Within r²SCAN, tungsten replacing titanium (WTi) (next to 2 Au, 6 Ga and 4 Ti) in Ti$_{6}$AuGa$_{5}$ in #71 (site fraction 1/18) is found to have a substitution energy E$_{sub}$ of 1.2 eV.
Within r²SCAN, a neutral Cu-on-Mg antisite in Mg2YCu9 in C2/m (36-atom cell) is found to have a density of electronic states g(E) within roughly 0.4 eV on either side of the Fermi level of 0.400 states/eV per atom.
Ta3Ir in Pm-3n was studied in GGA-PBEsol, where its density of electronic states g(E) within roughly 0.4 eV on either side of the Fermi level equals 0.558 states/eV per atom.
Within PET-MAD-S 1.6 (machine-learned potential), a neutral carbon monovacancy (VC) (site 1 of 7) in Hf$_{3}$Ta$_{4}$C$_{7}$ in #1 (42-atom supercell, referenced to the pure elements) is found to have an E$_{f}$ of 1.1 eV.
Within GGA-PBEsol, ordered Mg$_{0.25}$Cd$_{0.25}$Zn$_{0.25}$Hg$_{0.25}$S in #82 is found to have a formation energy per atom of -0.7 eV per atom.
Within r²SCAN, a neutral Pd vacancy (site 3 of 5) in Pd12Ag3Cu in P4/mmm (32-atom cell) is found to have an average nearest-neighbor outward relaxation at the defect site of -0.019 Å and a maximum host-atom displacement Δr$_{max}$ of 0.030 Å.
Within PBEsol+DMFT, Mo$_{3}$Al$_{2}$C in #213 is found to have a maximum PM-phase persistent d-shell moment of 0.141 μ_B and a max. d-shell μ$_{inst}$ of 1.756 μ_B.
Within BEEF-vdW, Mg substituting for Sr in SrPtPd2As in C2/m (1 in 6) (remark: doubtful: it includes the strain energy of another functional's geometry) is found to have a substitution energy E$_{sub}$ of 1.7 eV.